MgIn3Ga2O8 in Imm2 | HSE06 hybrid DFT (remark: doubtful: it includes the strain energy of another functional's geometry) | mixing enthalpy with respect to F-43m MgGa5O8 and F-43m MgIn5O8 16.90 meV atom⁻¹